PBEsol ΔSCF on r2SCAN+rVV10 geometries predicts that a surface O atom (bonded to H and 2 Hf; donating an H bond to S; 0.1 Å above the adsorbate-free surface's top heavy atom) beside reacted MeSH (split into CH3S (on Hf) and H (on O)) on clean (-111)-oriented monoclinic HfO2 surface (coverage 0.76 per nm²) (remark: its lab check passed, but had no case like this; other products may be lower) has an O 1s core ionization energy (relative to the vacuum level of the surface with no adsorbate, calibrated using one experimental peak) of 536.86 eV and an O 1s binding energy shift relative to the substrate peak of 1.21 eV.